hexagonal NiTe2 [P6_3/mmc, No. 194]; r²SCAN; rigidity modulus 14 GPa; modulus of elasticity in tension 38 GPa
Ba2Sr2Ga2TiTeO12 [R-3m]; DD-r2SCANH with spin-orbit coupling; difference between the lowest direct and fundamental band gaps (E_dir − E_g) in DD-r2SCANH 0.00 eV